{"compound": "BaCaSn intermetallic", "space_group": "Pnma", "system": "(1 0 1) slab, top layer BaSn, then Ba, from the bulk band edges", "method": "r2SCAN meta-GGA", "electron affinity (EA) [eV]": 2.19}
{"compound": "(1 1 2)-oriented defect chalcopyrite cadmium selenogallate surface", "space_group": "I-4", "system": "top layer Se, then 0.5 Se (out of 2 Se) and Se, from the bulk band edges", "method": "r2SCAN+rVV10", "electron affinity (EA) [eV]": 4.76}
{"compound": "AgCd2GaS4", "space_group": "Pmn21", "system": "(100) surface, ending in S over 2 Cd, from the bulk band edges", "method": "r2SCAN meta-GGA", "electron affinity (EA) [eV]": 4.54}
{"compound": "GdScO3", "space_group": "P63/mmc", "system": "(10-10) surface, ending in ScO2 over Gd2O2, from the bulk band edges", "method": "HSE06 hybrid DFT", "electron affinity (EA) [eV]": 1.64}
{"compound": "RuGa2 intermetallic", "space_group": "Fddd", "system": "(1 1 1) slab, top layer Ga, then Ga and Ru, from the bulk band edges", "method": "HSE06 hybrid DFT", "electron affinity (EA) [eV]": 3.48}
{"compound": "(1 0 -1)-oriented ferrous oxide surface", "space_group": "C2/c", "system": "top layer FeO, then FeO, from the bulk band edges", "method": "HSE06 hybrid DFT", "electron affinity (EA) [eV]": 2.00}
{"compound": "Cd2P2O7", "space_group": "P-1", "system": "(011) surface, ending in half a plane of O over Cd, from the bulk band edges", "method": "r2SCAN meta-GGA", "electron affinity (EA) [eV]": 4.16}
{"compound": "(0 1 0)-oriented C3H9F6N3O2V2 surface", "space_group": "P222_1", "system": "top layer 2 H, then HC2 (out of H4C2), half a plane of H, half a plane of N, half a plane of H, 2 N, 3 H (out of H4C2), 2 F, C and 2 F, from the bulk band edges", "method": "r2SCAN+U+rVV10", "electron affinity (EA) [eV]": 1.35}
{"compound": "(1 0 2)-oriented defect chalcopyrite zinc selenogallate surface", "space_group": "I-4", "system": "top layer Se, then ZnGa2Se3, from the bulk band edges", "method": "HSE06 hybrid DFT", "electron affinity (EA) [eV]": 4.09}
{"compound": "BaAg2SnTeSe3", "space_group": "P1", "system": "(-111) surface, ending in TeSe over BaAg, from the bulk band edges", "method": "r2SCAN+rVV10", "electron affinity (EA) [eV]": 4.16}
{"compound": "Bi6SnSe10 (bismuth tin selenide)", "space_group": "R-3m", "system": "(0001) slab, top layer Se, then Bi, Se, Bi, Se, Se, Bi, Se and Sn, from the bulk band edges", "method": "r2SCAN+rVV10", "electron affinity (EA) [eV]": 5.11}
{"compound": "SrIr2P2 (strontium iridium phosphide)", "space_group": "P3_221", "system": "(10-11) slab, top layer SrIr, then P, from the bulk band edges", "method": "r2SCAN meta-GGA", "electron affinity (EA) [eV]": 2.96}
{"compound": "Y3AlO6 (yttrium aluminum oxide)", "space_group": "Cmc2_1", "system": "(1 1 0) slab, top layer O, then Y, O and Al, from the bulk band edges", "method": "HSE06 hybrid DFT", "electron affinity (EA) [eV]": 0.06}
{"compound": "(0001)-oriented delafossite YbAgO2 surface", "system": "top layer half a plane of Ag, then O, from the bulk band edges", "method": "r2SCAN meta-GGA", "electron affinity (EA) [eV]": 3.38}
{"compound": "KErTe2", "space_group": "R-3m", "system": "(10-14) surface, ending in Te over KEr, from the bulk band edges", "method": "r2SCAN+rVV10", "remark": "4f levels left out", "electron affinity (EA) [eV]": 3.10}
{"compound": "(1 0 1)-oriented CaSiP2 surface", "space_group": "I-42d", "system": "top layer half a plane of P, then Ca, from the bulk band edges", "method": "r2SCAN meta-GGA", "electron affinity (EA) [eV]": 2.57}
{"compound": "(0 0 1)-oriented ZnInGaTe3S surface", "space_group": "P1", "system": "top layer half a plane of Ga, then 2 Te, from the bulk band edges", "method": "r2SCAN+rVV10", "electron affinity (EA) [eV]": 3.72}
{"compound": "SrMgO2 (strontium magnesium oxide)", "space_group": "Pnma", "system": "(1 0 0) slab, top layer Mg (out of SrMg), then half a plane of O, Sr (out of SrMg), O, O, SrMg, 2 O, SrMg and O, from the bulk band edges", "method": "HSE06 hybrid DFT", "electron affinity (EA) [eV]": -0.70}
{"compound": "Ba3Fe2PtO9 (barium iron platinum oxide)", "space_group": "P6_3mc", "system": "(10-10) slab, top layer half a plane of Ba2Fe2, then O, from the bulk band edges", "method": "r2SCAN meta-GGA", "electron affinity (EA) [eV]": 2.87}
{"compound": "ThGeO4", "space_group": "I41/a", "system": "(001) surface, ending in 2 O over ThGe, from the bulk band edges", "method": "r2SCAN meta-GGA", "electron affinity (EA) [eV]": 2.50}
{"compound": "MgZn3S4 (magnesium zinc sulfide)", "space_group": "Pm", "system": "(0 0 1) slab, top layer MgS, then ZnS, from the bulk band edges", "method": "r2SCAN meta-GGA", "electron affinity (EA) [eV]": 3.03}
{"compound": "Ba4Si3Br2", "space_group": "P21/c", "system": "(010) surface, ending in Ba over Ba and Ba, from the bulk band edges", "method": "HSE06 hybrid DFT", "electron affinity (EA) [eV]": 2.27}
{"compound": "(0 1 0)-oriented strontium diazide surface", "space_group": "Fddd", "system": "top layer 2 N, then SrN2, from the bulk band edges", "method": "HSE06 hybrid DFT", "electron affinity (EA) [eV]": 1.75}
{"compound": "(1 -1 0)-oriented C20H26O16Zn2 surface", "space_group": "P-1", "system": "top layer HO (out of CH3O2), then H3O, from the bulk band edges", "method": "r2SCAN+rVV10", "electron affinity (EA) [eV]": 2.86}